gas-phase reaction NH3 + SiCl(OSiH3)3 → HCl + Si(NH2)(OSiH3)3, second reactant: a molecular model of a chloride; surface modeled: silica by transition-state theory with Eckart tunneling on ωB97M-V//ωB97X-D3(BJ) (remark: not checked against measurements) -> log10 of the per-collision reaction probability at 100 °C in the high-pressure limit -10.7, log10 of the per-collision reaction probability at 200 °C in the high-pressure limit -9.6, log10 of the per-collision reaction probability at 300 °C in the high-pressure limit -8.8, log10 of the per-collision reaction probability at 400 °C in the high-pressure limit -8.2
gas-phase abstraction MoH2Cp2 + F → MoHCp2 + HF by transition-state theory with Eckart tunneling on ωB97M-V//ωB97X-D3(BJ) (remark: not checked against measurements; in ωB97M-V at 300 °C it's limited by collisions, so only an upper bound; overstated, as the saddle lies below the reactants) -> log10 of the per-collision reaction probability at 100 °C in the high-pressure limit 0.0, log10 of the per-collision reaction probability at 200 °C in the high-pressure limit 0.0, log10 of the per-collision reaction probability at 300 °C in the high-pressure limit 0.0, log10 of the per-collision reaction probability at 400 °C in the high-pressure limit 0.0
the gas-phase protolysis MoH2(EtCp)2 + HCl → MoH2(EtCp)Cl + EtCpH, EtCpH: 1-ethylcyclopentadiene by transition-state theory with Eckart tunneling on ωB97M-V//ωB97X-D3(BJ) (remark: this method missed its lab check on rates) -> log10 of the per-collision reaction probability at 100 °C in the high-pressure limit -20.5, log10 of the per-collision reaction probability at 200 °C in the high-pressure limit -17.2, log10 of the per-collision reaction probability at 300 °C in the high-pressure limit -15.0, log10 of the per-collision reaction probability at 400 °C in the high-pressure limit -13.4
gas-phase reaction MoH2Cp2 + cyclo[NHSiH2NHSiH2] → MoH(cyclo[NSiH2NHSiH2])Cp2 + H2, second reactant: a molecular model of a silazane ring of two Si; surface modeled: silicon nitride by transition-state theory with Eckart tunneling on ωB97M-V//ωB97X-D3(BJ) (remark: not checked against measurements; a structure keeps a stray imaginary mode) -> log10 of the per-collision reaction probability at 100 °C in the high-pressure limit -38.4, log10 of the per-collision reaction probability at 200 °C in the high-pressure limit -31.5, log10 of the per-collision reaction probability at 300 °C in the high-pressure limit -27.0, log10 of the per-collision reaction probability at 400 °C in the high-pressure limit -23.8
the gas-phase abstraction Ru(cymene)(chd) + OH → Ru(cyclo[C(CH(CH2)(CH3))CHCHC(CH3)CHCH])(chd) + H2O, chd: 1,3-cyclohexadiene, cymene: p-cymene by transition-state theory with Eckart tunneling on ωB97M-V//ωB97X-D3(BJ) (remark: not checked against measurements) -> log10 of the per-collision reaction probability at 100 °C in the high-pressure limit -4.0, log10 of the per-collision reaction probability at 200 °C in the high-pressure limit -4.0, log10 of the per-collision reaction probability at 300 °C in the high-pressure limit -4.0, log10 of the per-collision reaction probability at 400 °C in the high-pressure limit -4.0
IrH(PF3)3 + HCl → IrH2Cl(PF3)3 (gas phase, oxidative addition) by transition-state theory with Eckart tunneling on ωB97M-V//ωB97X-D3(BJ) (remark: this method missed its lab check on rates; may be far slower at low pressure) -> log10 of the per-collision reaction probability at 100 °C in the high-pressure limit -4.6, log10 of the per-collision reaction probability at 200 °C in the high-pressure limit -4.6, log10 of the per-collision reaction probability at 300 °C in the high-pressure limit -4.6, log10 of the per-collision reaction probability at 400 °C in the high-pressure limit -4.6
the gas-phase addition Mo((CH3)3CN)2Cl2 + H2 → MoH((CH3)3CNH)((CH3)3CN)Cl2 by transition-state theory with Eckart tunneling on ωB97M-V//ωB97X-D3(BJ) (remark: not checked against measurements; may be far slower at low pressure) -> log10 of the per-collision reaction probability at 100 °C in the high-pressure limit -23.0, log10 of the per-collision reaction probability at 200 °C in the high-pressure limit -19.1, log10 of the per-collision reaction probability at 300 °C in the high-pressure limit -16.5, log10 of the per-collision reaction probability at 400 °C in the high-pressure limit -14.6
homogeneous gas reaction in which WHF5 and SiH4 swap ligands to yield WH2F4 and SiH3F by transition-state theory with Eckart tunneling on ωB97M-V//ωB97X-D3(BJ) (remark: not checked against measurements) -> log10 of the per-collision reaction probability at 100 °C in the high-pressure limit -8.6, log10 of the per-collision reaction probability at 200 °C in the high-pressure limit -7.7, log10 of the per-collision reaction probability at 300 °C in the high-pressure limit -7.2, log10 of the per-collision reaction probability at 400 °C in the high-pressure limit -6.7
protolysis of Pt(MeCp)Me3 with CH3CH2OH in the gas phase, yielding Pt(CH3CH2O)(CH3)3 + MeCpH, MeCpH: 1-methylcyclopentadiene by transition-state theory with Eckart tunneling on ωB97M-V//ωB97X-D3(BJ) (remark: this method missed its lab check on rates) -> log10 of the per-collision reaction probability at 100 °C in the high-pressure limit -19.8, log10 of the per-collision reaction probability at 200 °C in the high-pressure limit -16.3, log10 of the per-collision reaction probability at 300 °C in the high-pressure limit -14.5, log10 of the per-collision reaction probability at 400 °C in the high-pressure limit -13.3
gas-phase ligand exchange MoO2I2 + HN(CH3)2 → MoO2(N(CH3)2)I + HI by transition-state theory with Eckart tunneling on ωB97M-V//ωB97X-D3(BJ) (remark: this method missed its lab check on rates) -> log10 of the per-collision reaction probability at 100 °C in the high-pressure limit -9.8, log10 of the per-collision reaction probability at 200 °C in the high-pressure limit -8.8, log10 of the per-collision reaction probability at 300 °C in the high-pressure limit -8.2, log10 of the per-collision reaction probability at 400 °C in the high-pressure limit -7.7
homogeneous gas reaction in which Ti(CH3)2Cl2 and Al(CH3)3 swap ligands to yield Ti(CH3)3Cl and Al(CH3)2Cl by transition-state theory with Eckart tunneling on ωB97M-V//ωB97X-D3(BJ) (remark: not checked against measurements; a lower saddle may exist; overstated, as the saddle lies below the reactants) -> log10 of the per-collision reaction probability at 100 °C in the high-pressure limit -2.6, log10 of the per-collision reaction probability at 200 °C in the high-pressure limit -3.2, log10 of the per-collision reaction probability at 300 °C in the high-pressure limit -3.7, log10 of the per-collision reaction probability at 400 °C in the high-pressure limit -3.9